Simulation summary

With PW91, we obtain for a sheet of HfSSe (remark: doubtful) an ionization energy of 5.7 eV. With DFT (r2SCAN), we obtain for a sheet of ZrPI (+1% biaxial strain in its plane) (remark: doubtful) an ionization energy of 6.9 eV. With DFT (r2SCAN), we obtain for a freestanding sheet of Al5InTe3Se3 (under an in-plane biaxial strain of +2%) (remark: doubtful) an ionization energy of 5.5 eV. Calculations on a freestanding sheet of CrPS4 with r²SCAN+rVV10 yield an ionization energy of 6.1 eV. Calculations on a freestanding sheet of SnGePCl (under an in-plane biaxial strain of +0.75%) with DFT (PBE) yield an ionization energy of 5.5 eV. Calculations on a sheet of MoTe2 (+1% biaxial strain in its plane) with DFT (r2SCAN) yield an ionization energy of 5.1 eV. Calculations on a freestanding sheet of MgGeI4 (keeping the CdGeI4 lattice) with hybrid DFT (HSE06) yield an ionization energy of 6.3 eV. Calculations on a freestanding sheet of In2TeSe with PBEsol+D3(BJ) (remark: doubtful) yield an ionization energy of 5.6 eV.